Calculated properties

1. MgPb4Se4S (Immm): PET-MAD-S 1.6 (machine-learned potential) (remark: doubtful: the cell and its end members may not have kept one structure) ΔH_mix relative to MgPb4S5 (Immm) and MgPb4Se5 (Immm) 0.175 meV/atom